Calculated properties

Formula & Case & Method & Remark & Cu 2p3/2 core-level binding energy relative to E$_{F}$ (calibrated against one experimental peak) [eV] & ΔE$_{B}$(Cu 2p3/2) relative to the substrate line [eV] & Initial-state part of BE(Cu 2p3/2) − BE(substrate Cu 2p3/2) [eV] & Final-state contribution to the Cu 2p3/2 core-level shift relative to the substrate peak [eV] \\
\hline
bare Cu(111) & surface Cu atom (bonded to 9 Cu, and to C of the adsorbate; 0.1 Å above the adsorbate-free surface's top heavy atom; one of 6 alike) beside the adsorbed product of the step W(CO)5* → W(CO)4* + CO* (earlier: W(CO)6 dissociates at its bond to CO), coverage 1.14 per nm² & r2SCAN ΔSCF on r2SCAN+rVV10 geometries & its lab check passed, but had no case like this; the product may have lower forms & 932.97 & 0.17 & 0.19 & -0.02 \\